First-principles data

tetragonal MoO2
functional: r2SCAN+U
crystallographic density Dx: 6.13 g cm⁻³
DOS(EF): 0.096 per eV per atom
experiment: MoO2 (tugarinovite, P21/c): density = 6.46 g/cm³

RbRhIrF6 [Pmmm]
functional: DFT-r2SCAN
largest atom-resolved magnetic moment: 2.01 μ_B
magnetisation μ0M: 0.00 T
E(lowest non-FM order) − E(FM): -9 meV per magnetic atom

K2S2O6 [P6_3mc, no. 186]
functional: DFT-PBE
magnetic moment per atom: 0.00 Bohr magnetons per atom

CoMoO(PO4) [C2/c]
functional: r2SCAN+U
crystallographic density Dx: 4.68 g cm⁻³
energy relative to the most stable decomposition products: 9 meV per atom

Na3VOS3 [Cmc2_1, no. 36]
functional: DFT-HSE06
theoretical band-gap energy: 2.87 eV

BaMgTe2 [I4/mcm, no. 140]
functional: DFT-HSE06
theoretical band-gap energy: 1.97 eV

OsNbO2(PO4)2 [P-1, no. 2]
functional: DFT-r2SCAN
largest atom-resolved magnetic moment: 1.24 μ_B
magnetisation μ0M: 0.00 T
E(lowest non-FM order) − E(FM): -39 meV per magnetic atom

Mn2OI2 [I4/mmm, no. 139]
functional: DFT-HSE06
magnetic moment per atom: 0.00 Bohr magnetons per atom

RaAgSeF [Cmme]
functional: DFT-HSE06
theoretical min. direct gap: 2.91 eV
crystallographic density Dx: 6.99 g cm⁻³
energy relative to the most stable decomposition products: 30 meV per atom

Li3AlS3 [Cmc21]
functional: r2SCAN+rVV10
V/N: 17.9 Å^3/atom

PdCu4 [P42/m]
functional: DFT-r2SCAN
formation energy from the elements: -0.07 eV atom⁻¹

Pt2Be [Cmcm, no. 63]
functional: DFT-r2SCAN
magnetic moment per atom: 0.00 Bohr magnetons per atom

NaLaGe [Pnma]
functional: DFT-r2SCAN
K0: 43 GPa

Rb2NiAs2 [I4/m]
functional: DFT-r2SCAN
V/N: 33.6 Å^3/atom

Cs3Zn4Sb5O18 [P-62c, no. 190]
functional: r2SCAN+rVV10
formation energy from the elements: -1.70 eV atom⁻¹

NaLaNiRuO6 [R3, no. 146]
functional: r2SCAN+U
V/N: 11.5 Å^3/atom